Crystal	Theory	Remark	Result
the gas-phase reaction Hf(NCO)(OMe)3 → Hf(OMe)3 + NCO	PBE0-D3(BJ)	not checked against measurements	ΔS_rxn at 298 K and 1 bar 182 J/(mol K)
the gas-phase protolysis GeCl3F + HF → GeCl2F2 + HCl	ωB97X-D3(BJ)	-	ΔrS(298 K, 1 bar) 5.8 J/(mol K); vibrational zero-point term in ΔrH -4.0 kJ/mol
bimolecular gas-phase exchange Co(CH₂CHCH₂)(CO)₃ + AlH(CH₃)₂ → CoH(CO)₃ + Al(CH₂CHCH₂)(CH₃)₂	ωB97X-D3(BJ)	-	ΔrS(298 K, 1 bar) 20.4 J/(mol K); vibrational zero-point term in ΔrH -2.3 kJ/mol
the gas-phase silylation Mo(CH2CHCH2)Cp(CO)2 + SiH2Cl2 → Mo(SiHCl2)Cp(CO)2 + CH3CHCH2	ωB97X-D3(BJ)	an atom bridges the metal and another atom in the product	ΔrS(298 K, 1 bar) 26.0 J/(mol K); vibrational zero-point term in ΔrH -3.0 kJ/mol